## PCl5 (space group P21/c)
DFT (LDA) results
calculated smallest direct gap: 2.287 eV

## ordered Hf0.5Zr0.5O2 (space group #115), (001) biaxial strain, ε_∥ = +1.6%, ε_⊥ = 0
HSE06@PBE results
calculated smallest direct gap: 6.141 eV

## chalcopyrite AgGaSe2 (space group I-42d), +0.8% uniaxial strain along [100]
PBE0@PBE results
calculated smallest direct gap: 1.900 eV
experiment: unstrained AgGaSe2 (chalcopyrite, I-42d): band gap 1.83 eV (300 K)

## SnCaHf2O6 (space group #38), cell parameters taken from SnSrHf2O6
HSE06@PBE results
calculated smallest direct gap: 4.382 eV

## Zn3Sb2O8 (space group C2/c)
HSE06@PBE results
calculated smallest direct gap: 3.066 eV

## Al3Ga3WO12 (space group R3)
DFT (PBEsol) results
calculated smallest direct gap: 3.158 eV

## BaZrO2Se (space group #123), at 10 gigapascals
DFT (LDA) results
calculated smallest direct gap: 1.757 eV

## CsSrCl3 (space group #63)
HSE06@PBE results
calculated smallest direct gap: 6.820 eV

## GaN (space group #225), cell parameters taken from AlN
HSE03 results
calculated smallest direct gap: 5.813 eV
experiment: unstrained GaN (hexagonal, P63mc): band gap 3.4 eV

## ordered Ba0.5Ca0.5ZrO3 (space group #123)
BLYP results
calculated smallest direct gap: 3.488 eV

## BaPbTi2O6 (space group I4mm)
DFT (PBEsol) results
calculated smallest direct gap: 2.114 eV

## BAl5N6 (space group #155)
PBE0 results
calculated smallest direct gap: 5.618 eV